DFT results

beta-Ga2O3 (space group C2/m), S on O's site, charge +3, spin 1/2, on the O site with 3 Ga at a mean 1.91 Å, about C1 symmetry, nucleus: Ga with 5 O at 1.89 to 2.03 Å and 1 S at 2.51 Å, 2.51 Å from the atom with the most spin; hybrid DFT (HSE06) (remark: this charge is never the stable one; the isotropic part lacks core polarization); Fermi contact term for ⁶⁹Ga: -44.6 MHz; b(⁶⁹Ga) (axial hf term, A∥ = a + 2b): 4.39 MHz
wurtzite GaN (space group P63mc), F on N's site next to F on N's site, charge +1, spin 1/2, about C1 symmetry, nucleus: Ga with 3 N at 1.93 to 1.96 Å, 3.09 Å from the atom with the most spin; r²SCAN on HSE06 geometries (remark: this charge is never the stable one; the isotropic part lacks core polarization; in a test radical the isotropic part was over 25% off the all-electron value); Fermi contact term for ⁶⁹Ga: 572 MHz; b(⁶⁹Ga) (axial hf term, A∥ = a + 2b): 29.8 MHz